Compound & Symmetry & Method & Remark & Energy relative to the Amm2 structure [meV/atom] \\
\hline
NaLaZr$_{2}$O$_{6}$ & Cm & r2SCAN & doubtful: it includes the strain energy of another functional's geometry & 0.04 \\
cubic PZO & - & PBEsol & - & 46.00 \\
ordered Si$_{0.5}$Sn$_{0.5}$ & Fm$\bar{3}$m & r²SCAN+rVV10 & doubtful: it includes the strain energy of another functional's geometry & -5.08 \\
tetragonal BaTiO3 & P4mm & r2SCAN & doubtful: it includes the strain energy of another functional's geometry & 0.41 \\